ωB97M-V//r2SCAN+rVV10 predicts that the reaction Zr* + 4 F* + 3 Sn(acac)2(g) → Zr vacancy + ZrF(acac)3(g) + 3 SnF(acac)(g) at a top Zr atom (originally bonded to already come out onto the surface, 6.4 Å from its site, and has 6 F) on m-ZrO₂(1̄11) fluorinated to 18.0 F per nm² (in a rebuilt form of the surface, 1.33 nm² cell) (remark: r2SCAN+rVV10 missed its lab check on which materials etch; the surface has many rebuilt forms, and lower ones may exist; the surface is metastable, as it has a lower form) has a ΔE_overall per atom removed of 1.68 eV.

RPBE//r2SCAN+rVV10 gives the reaction Cu* + Htfac(g) → Cu(tfac)(g) + 0.5 H2(g) (tfac = trifluoroacetylacetonate) at the added Cu atom (originally bonded to 3 Cu) on (111) surface of copper with one adatom (1.37 nm² cell) (remark: not checked against measurements) a ΔE_overall per atom removed of 1.16 eV.

RPBE//r2SCAN+rVV10 predicts that the reaction Al* + 3 F* + Sn(acac)2(g) → Al vacancy + AlF2(acac)(g) + SnF(acac)(g) at a top Al atom (originally bonded to 5 F) on 5-coordinate surface site on α-AlF₃(011̄2) (1.92 nm² cell) (remark: r2SCAN+rVV10 missed its lab check on which materials etch) has a ΔE_overall per atom removed of 1.78 eV.

rev-vdW-DF2//r2SCAN+rVV10 gives the etch reaction SnF4(s) + 2 Hacac(g) → SnF2(acac)2(g) + 2 HF(g) of bulk SnF4 (space group I4/mmm) (remark: only r2SCAN+rVV10 has a lab check's verdict) a ΔE_overall per atom removed of 0.71 eV.

rev-vdW-DF2//r2SCAN+rVV10 predicts that the reaction Zr* + 4 F* + 2 H2(g) → Zr vacancy + ZrH2F2(g) + 2 HF(g) at a top Zr atom (originally bonded to 6 F) on β-ZrF4(100) (1.54 nm² cell) (remark: r2SCAN+rVV10 missed its lab check on which materials etch) has a ΔE_overall per atom removed of 7.11 eV.

ωB97M-V//r2SCAN+rVV10 predicts that the reaction Ga* + 3 F* + 3 CH4(g) → Ga(CH3)3(g) + 3 HF(g) at the added Ga atom (originally bonded to 6 F) on GaF₃(011̄2) surface with one added formula unit of GaF₃ (2.01 nm² cell) (remark: r2SCAN+rVV10 missed its lab check on which materials etch) has a ΔE_overall per atom removed of 5.61 eV.

rev-vdW-DF2//r2SCAN+rVV10 predicts that the reaction Ni* + 2 Cl* + 2 pyridine(g) → NiCl2(py)2(g) (py = pyridine) at the added Ni atom (originally bonded to 4 Cl) on NiCl2(10-14) with one added NiCl2 unit (1.44 nm² cell) (remark: not checked against measurements; a structure isn't fully relaxed; another spin state is close in energy) has a ΔE_overall per atom removed of -1.15 eV.

ωB97M-V//r2SCAN+rVV10 gives the reaction La* + 3 F* + CH3COOH(g) → La vacancy + LaF2(CH3COO)(g) + HF(g) at a top La atom (originally bonded to 9 F) on (0001) LaF₃ surface (1.33 nm² cell) (remark: r2SCAN+rVV10 missed its lab check on which materials etch) a ΔE_overall per atom removed of 6.24 eV.

ωB97M-V//r2SCAN+rVV10 gives the etch reaction ZrF4(s) + 2 Hdmae(g) → ZrF2(dmae)2(g) + 2 HF(g) (dmae = 2-dimethylaminoethoxide) of bulk ZrF₄ crystal (space group C2/c) (remark: only r2SCAN+rVV10 has a lab check's verdict) a ΔE_overall per atom removed of 2.27 eV.

rev-vdW-DF2//r2SCAN+rVV10 predicts that the reaction Ga* + 3 F* + 2 PEt3(g) → Ga vacancy + GaF3(PEt3)2(g) at a top Ga atom (originally bonded to 3 F and 2 O) on fluorinated β-Ga₂O₃(010) with 11.6 F/nm² (1.37 nm² cell) (remark: not checked against measurements; the surface is metastable, as it has a lower form) has a ΔE_overall per atom removed of 1.50 eV.

RPBE//r2SCAN+rVV10 gives the reaction Zn* + 2 F* + H(Me2amd)(g) → Zn vacancy + ZnF(Me2amd)(g) + HF(g) (Me2amd = N,N'-dimethylacetamidinate) at a top Zn atom (originally bonded to 5 F) on ZnF2(110) (1.65 nm² cell) (remark: r2SCAN+rVV10 missed its lab check on which materials etch) a ΔE_overall per atom removed of 1.86 eV.

HSE06-D3(BJ)//r2SCAN+rVV10 gives the etch reaction PdCl2(s) + 2 NH3(g) → PdCl2(NH3)2(g) of bulk PdCl₂ crystal (space group Pnnm) (remark: only r2SCAN+rVV10 has a lab check's verdict) a ΔE_overall per atom removed of -0.67 eV.

rev-vdW-DF2//r2SCAN+rVV10 predicts that the reaction Hf* + 4 F* + H(Me2amd)(g) → Hf vacancy + HfF3(Me2amd)(g) + HF(g) (Me2amd = N,N'-dimethylacetamidinate) at a top Hf atom (originally bonded to 5 F and 1 O) on amorphous-phase HfO₂, θ(F) = 6.7 nm⁻² (1.19 nm² cell) (remark: r2SCAN+rVV10 missed its lab check on which materials etch; one patch of a glass that a learned potential made; the surface is metastable, as it has a lower form) has a ΔE_overall per atom removed of 3.65 eV.

HSE06-D3(BJ)//r2SCAN+rVV10 gives the reaction In* + 3 F* + 2 CO(g) → In vacancy + InF3(CO)2(g) at a top In atom (originally bonded to 3 O and 3 F) on fluorinated bixbyite In2O3(111), with 3.4 F per nm² (1.78 nm² cell) (remark: not checked against measurements) a ΔE_overall per atom removed of 5.26 eV.

rev-vdW-DF2//r2SCAN+rVV10 gives the etch reaction ScF3(s) + pyridine(g) → ScF3(py)(g) (py = pyridine) of bulk ScF₃ crystal (space group Pm-3m) (remark: only r2SCAN+rVV10 has a lab check's verdict) a ΔE_overall per atom removed of 1.73 eV.

rev-vdW-DF2//r2SCAN+rVV10 predicts that the reaction Al* + 3 F* + 2 HCl(g) → Al vacancy + AlFCl2(g) + 2 HF(g) at a top Al atom (originally bonded to 3 O and 3 F) on fluorinated α-Al2O3(0001), with 15.3 F per nm² (1.37 nm² cell) (remark: r2SCAN+rVV10 missed its lab check on which materials etch) has a ΔE_overall per atom removed of 4.48 eV.

r2SCAN+rVV10 predicts that the etch reaction 1/2 Y2O3(s) + 3 HCl(g) + PMe3(g) → YCl3(PMe3)(g) + 1.5 H2O(g) of bulk Y₂O₃ crystal (space group Ia-3) has a ΔE_overall per atom removed of -0.29 eV.

rev-vdW-DF2//r2SCAN+rVV10 gives the reaction Ag* + Cl* + CH4(g) → Ag vacancy + Ag(CH3)(g) + HCl(g) at a top Ag atom (originally bonded to 4 Cl) on (100) AgCl surface (1.81 nm² cell) (remark: r2SCAN+rVV10 missed its lab check on which materials etch; the whole slab distorted, so it may not be the real surface) a ΔE_overall per atom removed of 3.66 eV.

rev-vdW-DF2//r2SCAN+rVV10 predicts that the etch reaction LiF(s) + 2 PMe3(g) → LiF(PMe3)2(g) of bulk LiF (space group Fm-3m) (remark: only r2SCAN+rVV10 has a lab check's verdict) has a ΔE_overall per atom removed of 1.47 eV.

r2SCAN+rVV10 predicts that the reaction Hf* + 4 F* + HI(g) → HfF3I(g) + HF(g) at the added Hf atom (originally bonded to 6 F) on HfF₄(100) surface with one added formula unit of HfF₄ (1.52 nm² cell) (remark: this method missed its lab check on which materials etch) has a ΔE_overall per atom removed of 2.43 eV.

r2SCAN+rVV10 gives the reaction Y* + 3 F* + 2 NH3(g) → Y vacancy + YF3(NH3)2(g) at a top Y atom (originally bonded to 8 F) on (010) YF₃ surface (1.66 nm² cell) (remark: not checked against measurements) a ΔE_overall per atom removed of 4.14 eV.

ωB97M-V//r2SCAN+rVV10 gives the etch reaction MgCl2(s) + 2 HCOOH(g) → Mg(HCOO)2(g) + 2 HCl(g) of bulk MgCl₂ crystal (space group R-3m) (remark: only r2SCAN+rVV10 has a lab check's verdict) a ΔE_overall per atom removed of 2.27 eV.

RPBE//r2SCAN+rVV10 gives the reaction Mg* + 2 F* + CO(g) → Mg vacancy + MgF2(CO)(g) at a top Mg atom (originally bonded to 5 F) on (110) MgF₂ surface (1.58 nm² cell) (remark: not checked against measurements) a ΔE_overall per atom removed of 4.03 eV.

HSE06-D3(BJ)//r2SCAN+rVV10 predicts that the etch reaction CuCl2(s) + 2 Hdmae(g) → Cu(dmae)2(g) + 2 HCl(g) (dmae = 2-dimethylaminoethoxide) of bulk CuCl₂ crystal (space group C2/m) (remark: only r2SCAN+rVV10 has a lab check's verdict) has a ΔE_overall per atom removed of 2.21 eV.